Calculated properties

a-SiO$_2$ with 4.1 surface OH sites per nm², band of the Si-O stretch of OH bonded to Si (mixed with the motion of the slab's own bonds; 4 modes per cell) at the reacting site before the step O-H* + SiH3(NiPr2) → O-SiH3* + HNiPr2, cell area 1.5 nm²
functional: rev-vdW-DF2
remark: one small patch, and a learned potential made the glass
average length of the bonds undergoing the stretching vibration: 1.631 angstrom

InAlP$_2$ (P-4m2) with Te replacing 6.25% of the P atoms, i.e. 1.4×10²¹ Te atoms per cm³, atomically ordered alloy, neutral dopants on a regular lattice, r2SCAN cell of the dopant-free crystal, SOC off
functional: LAK on r2SCAN geometries
remark: the same calculation in HSE06 missed its lab check
optical mass m$_{opt}$ of the unperturbed host bands filled to the same electron concentration: 0.489 mₑ
bare plasma frequency ω$_p$ of the pristine host under rigid-band n-type doping to the same carrier density: 1.96 eV